crystal & symmetry & method & result \\
\hline
β-sodium ferrite & - & r2SCANh & computed band gap 4.10 eV \\
LaNiSn & C2/m & r2SCAN & formation energy -0.64 eV/atom \\